## pristine Ir(111), tetrakis(dimethylamido)hafnium adsorbed on a full inhibitor layer of (dimethylamino)trimethylsilane (bound by SiMe3(NMe2) → SiC5H14N* + ½ H2; 1.9 per nm²), less one molecule per cell,, 1.59 nm² cell
rev-vdW-DF2//r2SCAN+rVV10 results
remark: not checked against measurements
molecular ΔE$_{ads}$ (negative for binding): -2.35 eV

## clean TiN(100) surface, trimethylgallium adsorbed on a full inhibitor layer of aniline (bound by aniline → C6H6N* + ½ H2; 4.5 per nm²), less one molecule per cell,, 1.78 nm² cell
r2SCAN+rVV10 results
remark: not checked against measurements
molecular ΔE$_{ads}$ (negative for binding): -0.82 eV